Simulation summary

## Ag₂GaBSe₄(1 0 2) (#82), terminated by 2 Se, with Ag₂GaBSe beneath, from the bulk band edges
r2SCAN results
ionization energy: 5.63 eV

## Ag₂Te₄O₁₁(0 0 1) (#2), Ag-terminated, with a half layer of Te and O beneath
r2SCAN results
specific surface energy: 0.66 J/m2

## C₄H₇N₈NaO₃(0 0 1) (#2), O-terminated, with NaH beneath
r²SCAN+rVV10 results
specific surface energy: 0.30 J/m2

## titanium disulfide(0001) (#194), S-terminated, with Ti beneath, from the bulk band edges
r²SCAN+rVV10 results
E_vac − E_CBM: 5.98 eV

## strontium trisulfide (#113), hydrogen at an interstitial site, under the most favorable growth conditions for the defect
r²SCAN with HSE06 band edges results
defect formation energy of the +1 charge state for EF at the valence band edge: 0.59 eV
defect formation energy of the 0 charge state for EF at the valence band edge: 1.71 eV
defect formation energy of the -1 charge state for EF at the valence band edge: 2.88 eV

## V₂SiO₄ (#62)
r²SCAN+U results
magnetic moment per atom: 0.00 μ_B/atom

## GaSe (P-6m2), Se vacancy, site 2g at 0 0 0.35
r²SCAN+rVV10 with HSE06 band edges results
full width at half maximum of the emission band at 300 K for hole capture at charge -1: 0.32 eV

## Zr(C2O4)(OH)2 (C2/c), (110) surface, ending in O over CH
r2SCAN results
mean in-plane tensile surface stress: -0.8 N/m

## hafnon (hafnium silicate), complex formed by the hafnium vacancy and a silicon-on-hafnium antisite defect
r2SCAN results
remark: the host may rearrange around Si_Hf–v_Hf(+1); the host may rearrange around v_Hf(+1)
complex binding energy ((Si_Hf–V_Hf)[1+] from Si_Hf[0] + V_Hf[1+], energy released on pairing): 2.26 eV

## Ta₆MoPt(0 0 1) (#139), terminated by a half layer of MoPt, with 2 Ta beneath
r2SCAN results
specific surface energy: 2.89 J/m2

## Ir₃Si (#140), single phosphorus impurity atom
r2SCAN results
remark: it replaces Si
solution enthalpy at the solid solubility limit: 0.56 eV
volume difference relative to the pure host: 0.0 Å³ per solute atom

## magnesium thioaluminate (#166), lithium atom occupying a magnesium lattice site
DD-RSH-CAM results
(1+/0) CTL above the VBM: 0.19 eV
(1+/0) CTL below the CBM: 3.55 eV
(0/1−) CTL above the VBM: 0.87 eV
(0/1−) CTL below the CBM: 2.88 eV